- In2GaSbAs2(11-20) surface (P3m1), 6.5 Å thick film: DFT (PBEsol) calculated direct band gap 0.462 eV
- BN (F-43m), neutral N vacancy, 32-atom cell, B-rich: r²SCAN+rVV10 formation energy E_f 5.76 eV